Zn3SSe2 (#156), neutral missing S atom (v_S), 24-atom supercell, referenced to the pure elements | rev-vdW-DF2 (remark: doubtful: it includes the strain energy of another functional's geometry) | defect formation enthalpy ΔHf: 3.82 eV
wurtzite cadmium oxide (#186), neutral Xe at an interstitial site (Xe_i), supercell of 36 atoms | r²SCAN | largest displacement of a host atom: 1.587 Å
CdBiO2Cl (#11), free-standing 2D crystal, 2L | PBE+D3(BJ) | cleavage energy Ecl: 0.84 J/m2
YScAlN3 (#156), (11-20) slab, thickness t = 4.7 Å | PBE (remark: doubtful: it includes the strain energy of another functional's geometry) | surface formation energy: 2.28 J/m2